compound  space group  system  method  remark  result
Ta2CSeTe  P3m1  P substituting for C, 1 in 7  HSE06+D3(BJ)  doubtful: it includes the strain energy of another functional's geometry  energy of substitution 0.53 eV
Sr4MnRe3Si4  I-42m  -  PET-OMat-S (machine-learned potential)  not the ground state  volume 24.2 Å³ per atom
Ni3Pd2Co3  P3m1  silver substitutional on nickel (site 3 of 3), 16.7% Ag-doped  r2SCAN meta-GGA  -  D(E) averaged from about 0.4 eV below to about 0.4 eV above E_F 0.997 states/eV per atom; spin polarization ratio near the Fermi energy -70.14 %; total magnetic moment per cell 15.97 Bohr magnetons; maximum site-projected spin moment 2.011 Bohr magnetons
SnCuAg2Se4  I-42m  (100) slab, d_slab = 5.7 Å  SevenNet-l3i5 (machine-learned potential)  -  surface energy γ 0.39 J/m2
ordered Ga0.5In0.5P0.75As0.25  Cmm2  -  HSE06 hybrid DFT  doubtful: the result may have an error that comes from the set-up or the analysis  bulk modulus B 79 GPa
Co5RhTi2  I4/mmm  -  N12  -  D(E) averaged from about 0.4 eV below to about 0.4 eV above E_F 1.408 states/eV per atom
Al3TiHf2  P6_3/mmc  (10-10) slab, d_slab = 4.6 Å  r2SCAN meta-GGA  -  D(E) averaged from about 0.2 eV below to about 0.2 eV above E_F 1.100 states/eV per atom
InZnRhZr  F-43m  neutral vacant rhodium site, 32-atom simulation cell  AM05  -  D(E) averaged from about 0.4 eV below to about 0.4 eV above E_F 0.419 states/eV per atom
Sr2MgZn  P4/mmm  (110) surface, 11.0 Å film  PET-OMat-S (machine-learned potential)  -  surface energy γ 0.42 J/m2
MoSTe  P63mc  -  r2SCAN+D3(BJ)  -  cell parameter a 3.347 angstrom; c-axis length 13.09 angstrom
WRbCl6  R-3m  (11-20) slab, d_slab = 14.2 Å  HSE06 hybrid DFT  doubtful: it includes the strain energy of another functional's geometry  surface energy γ 0.01 J/m2
YRu2GeSi  I4mm  (100) surface, 8.3 Å film  r2SCAN-L  -  calculated band-gap energy 0.00 eV
Sn3TeSe3  P2_1/m  (001) slab, d_slab = 11.6 Å  HSE06 hybrid DFT  -  calculated band-gap energy 0.00 eV
C15 Co2Nb  Fd-3m  hafnium substitutional on cobalt, 1 of 16 replaced  SevenNet-l3i5 (machine-learned potential)  -  energy of substitution 0.31 eV
YLa4Se5  I4/m  (001) slab, d_slab = 9.0 Å  HSE06 hybrid DFT  doubtful: it includes the strain energy of another functional's geometry  surface energy γ 0.46 J/m2
Ga2MgSiN4  I-42m  (100) slab, d_slab = 4.5 Å  PBEsol+D3(BJ)  doubtful: it includes the strain energy of another functional's geometry  surface energy γ 3.65 J/m2
In6GaSnP6  R3  far pair  BEEF-vdW  doubtful: it includes the strain energy of another functional's geometry  pairwise interaction energy ΔE_int (positive = repulsive) -0.373 eV
GaSnBi  -  (110) film, about 12 Å thick  optPBE-vdW  -  work function Φ 4.15 eV
Ga2Mg6Sr  P4/mmm  neutral vacant strontium site, 36-atom supercell, elemental reference states  r2SCAN+D4  doubtful: it includes the strain energy of another functional's geometry  formation energy E_f 2.95 eV
ordered Cu2Si0.5Ge0.5  Imma  -  PET-OMAD-S (machine-learned potential)  -  enthalpy of formation -0.01 eV/atom
ordered In0.5Ga0.375Al0.125Sb  Cm  neutral oxygen interstitial, 32-atom supercell, elemental reference states  DFT-LDA  doubtful: it includes the strain energy of another functional's geometry  formation energy E_f -2.47 eV
AlLuY2O6  R-3  -  r2SCAN meta-GGA  -  calculated largest E_g near the Fermi energy 4.739 eV; calculated highest occupied to lowest unoccupied eigenvalue gap 4.739 eV
PtHfSi2  Pmn2_1  -  PET-OMat-S (machine-learned potential)  -  bulk modulus B 158 GPa
SnMgGe2O7  C2  -  SevenNet-0+D3(BJ) (machine-learned potential)  -  arithmetic mean of the Voigt and Reuss shear moduli 50.86 GPa; Hill Young's modulus E_H 135.5 GPa; polycrystalline Poisson's ratio ν (Hill average) 0.332